First-principles data

GaP, Te(P)-V(P) complex, charge +1, spin 1/2, about C1 symmetry, nucleus: P with 4 Ga at 2.35 to 2.38 Å, 2.38 Å from the atom with the most spin / hybrid DFT (HSE06) (remark: this charge is never the stable one; the isotropic part lacks core polarization) / isotropic ³¹P hyperfine coupling constant: 88.0 MHz / axial hyperfine parameter b of phosphorus-31 (with A∥ = a + 2b): 14.5 MHz